{"formula": "NaDyNiWO₆", "sg": "P2₁", "xc": "r2SCAN+U", "bulk modulus [GPa]": 152}
{"formula": "TiGeMoO₆", "sg": "P3̄1c", "xc": "r2SCAN+U shifted to the HSE06 gap", "calculated energy difference ΔE (absorption onset minus band gap) [eV]": 0.31, "direct optical absorption onset E_onset at 10 μm⁻¹ [eV]": 2.91, "α_direct at λ = 589 nm [per μm]": 1.7, "ideal PCE at 0.5 μm absorber thickness (direct transitions only) [%]": 15.9}
{"formula": "MnAlO₄", "sg": "I4₁md", "xc": "r2SCAN+U", "net magnetic moment μ [Bohr magnetons per atom]": 0.33}
{"formula": "MnRu₄Ga₃", "sg": "I4/mmm", "xc": "DFT (r2SCAN)", "Mn 3d orbital occupancy per atom": 5.5, "centre of gravity of the occupied Mn 3d states with respect to the Fermi energy [eV]": -2.71, "Ru 4d orbital occupancy per atom": 7.4, "centre of gravity of the occupied Ru 4d states with respect to the Fermi energy [eV]": -2.27, "Ga 4s orbital occupancy per atom": 1.0, "centre of gravity of the occupied Ga 4s states with respect to the Fermi energy [eV]": -7.42}
{"formula": "MgNi₄CoO₈", "sg": "P1̄", "xc": "r2SCAN+U", "valence band effective density of states N_v at room temperature [cm⁻³]": 4.4e+19, "ΔE to next VB (same spin) [eV]": 0.17, "energy spacing ΔE between the α- and β-spin valence-band tops [eV]": 0.12}
{"formula": "Sc₄IrAu₃", "sg": "P4/mmm", "xc": "DFT (r2SCAN)", "bare conduction-electron plasma energy E_p [eV]": 5.67, "lowest plasmon energy [eV]": 12.19, "localized surface plasmon resonance quality factor −ε_1/ε_2 at 633 nm": 0.60, "solar absorptance α_s (opaque) [%]": 40, "visible transmittance T_vis at a film thickness of 10 nm [%]": 57, "width of the hyperbolic frequency range [eV]": 0.00}
{"formula": "Zr₃Mn₆P₅", "sg": "Pmmn", "xc": "DFT (r2SCAN)", "volume per atom [Å^3/atom]": 14.1}
{"formula": "Ti₃Ru₄Ge", "sg": "Pmmm", "xc": "DFT (r2SCAN)", "absorption cross section per particle volume (C_abs/V) for a small sphere immersed in water, 400 to 700 nm [μm²/μm³]": 6.2, "absorption cross section per particle volume (C_abs/V) for a small sphere immersed in water, 700 to 1350 nm [μm²/μm³]": 1.8}
{"formula": "Zr3Rh2Zn", "sg": "P4/mmm", "xc": "DFT (r2SCAN)", "bare conduction-electron plasma energy E_p [eV]": 4.59, "lowest bare plasma energy over all polarisations [eV]": 3.39, "lowest plasmon energy [eV]": 12.30, "localized surface plasmon resonance quality factor −ε_1/ε_2 at 633 nm": 0.36, "solar absorptance α_s (opaque) [%]": 39, "visible transmittance T_vis at a film thickness of 10 nm [%]": 28}
{"formula": "CaIn₂F₆", "sg": "C2/c", "xc": "DFT (r2SCAN)", "elastic tensor component C44 [GPa]": 22.9, "elastic tensor component C55 [GPa]": 29.8, "elastic tensor component C66 [GPa]": 26.0, "elastic tensor component C15 [GPa]": -10.4, "elastic tensor component C25 [GPa]": 2.1, "elastic tensor component C35 [GPa]": 7.4}
{"formula": "Mo₃FeNiN", "sg": "P2₁3", "xc": "DFT (r2SCAN)", "net magnetic moment μ [Bohr magnetons per atom]": 0.47}
{"formula": "Hf₂ZnSi", "sg": "P2₁/m", "xc": "DFT (r2SCAN)", "mean Bader charge on hafnium atoms [e]": 1.41, "mean Bader charge on zinc atoms [e]": -1.19, "mean Bader charge on silicon atoms [e]": -1.62}
{"formula": "Sc₄V₂Ge₃C₃", "sg": "C2/c", "xc": "DFT (r2SCAN)", "mean Bader charge on scandium atoms [e]": 1.61, "mean Bader charge on vanadium atoms [e]": 1.33, "mean Bader charge on germanium atoms [e]": -1.06, "mean Bader charge on carbon atoms [e]": -1.98}
{"formula": "YScPdAu", "sg": "F4̄3m", "case": "Mössbauer hyperfine parameters of 197Au", "xc": "DFT (r2SCAN)", "Mössbauer quadrupole splitting of gold [mm/s]": 0.00}
{"formula": "CaLaFeTaO₆", "sg": "Pc", "xc": "r2SCAN+U", "volume per atom [Å^3/atom]": 12.6}
{"formula": "Hf₃S₄", "sg": "Cmmm", "xc": "DFT (r2SCAN)", "wavelength of the reflectance dip [nm]": 400, "reflectance R(λ_dip) [%]": 13}